Simulation summary

| Compound | Symmetry | Method | Result |
|---|---|---|---|
| Li2SbNbO6 | P4/mmm | DFT (PBEsol) | lowest ω_opt(Γ) (< 0 if imaginary) -222.1 cm^-1 |
| In3CuS3Te2 | P-62m | DFT (PBEsol) | heat of formation -0.1 eV per atom |
| ordered SrZr₀.₅Hf₀.₅O₃ | P4mm, #99 | MACE-MPA-0 (machine-learned potential) | Debye temperature from elastic wave velocities 429.8 K |
| ScB2N3 | R32 | r²SCAN+D3(BJ) | heat of formation -1.0 eV per atom |